First-principles data

crystal, symmetry, case, theory, remark, substitution energy [eV]
double perovskite Ba2MgMoO6, -, "Sb on the Mg site (SbMg), 1/4 substitution", BEEF-vdW, -, 6.06
In4Al2P3As3, Pmm2, "S substituting for P (site 2 of 3), 1 in 6", MACE-MPA-0+D3(BJ) (machine-learned potential), -, -0.41
lanthanum copper hafnium nitride (LaCuHf2N4), Cmcm, "Ba on the La site (BaLa), 1/6 substitution", MS-B86bl, doubtful: it includes the strain energy of another functional's geometry, 2.75
hafnium niobium molybdenum nitride (HfNb6MoN8), Pmm2, "Ta on the Nb site (TaNb) (site 3 of 6), 1/12 substitution", DFT (r2SCAN), -, 0.09